Computed values

Q: What does r²SCAN with HSE06 band edges give for Sm(Sr) in strontium metaborate (SrB2O4) (space group Pbcn, no. 60)?
A: The number of unpaired electrons outside 4f shells in charge state +1 is 0.00, the number of unpaired electrons outside 4f shells in charge state 0 is 1 and the number of unpaired electrons outside 4f shells in charge state -1 is 0.00.